Computed values

Crystal	Space group	Method	Result
orthorhombic Ba₅Sn₂Sb₆	Pbam, orthorhombic	r²SCAN+rVV10	mean net atomic charge of Ba from Bader analysis 1.31 e; mean net atomic charge of Sn from Bader analysis 0.21 e; mean net atomic charge of Sb from Bader analysis -1.16 e
Sc2PdAl3	R-3m	r2SCAN	mean net atomic charge of Sc from Bader analysis 1.45 e; mean net atomic charge of Pd from Bader analysis -2.71 e; mean net atomic charge of Al from Bader analysis -0.06 e
monoclinic Mn₂Pd₂PtAu₂	C2/m, monoclinic	r2SCAN	mean net atomic charge of Mn from Bader analysis 0.98 e; mean net atomic charge of Pd from Bader analysis -0.27 e; mean net atomic charge of Pt from Bader analysis -0.78 e; mean net atomic charge of Au from Bader analysis -0.32 e
monoclinic In₆SnTe₁₀	C2, monoclinic	r²SCAN+rVV10	mean net atomic charge of In from Bader analysis 0.80 e; mean net atomic charge of Sn from Bader analysis 0.70 e; mean net atomic charge of Te from Bader analysis -0.55 e